formula, case, theory, remark, titanium 2p3/2 core-electron binding energy shift (ΔCEBE) from the same level in the substrate [eV]
"chlorinated rutile TiO2(110), with 2.6 terminal Cl and 2.6 bridging Cl per nm²", "surface Ti atom (bonded to 5 O, and to S of the adsorbate; 2.6 Å below the adsorbate-free surface's top heavy atom) beside intact adsorbed EtSH, areal coverage of 0.87 per square nanometer", PBEsol ΔSCF on r2SCAN+rVV10 geometries, "its lab check passed, but had no case like this; the substrate's Ti line converged slowly; less sure, as electrons probably drifted into a level that the hole pulls down; less sure for a transition metal in a compound", -0.10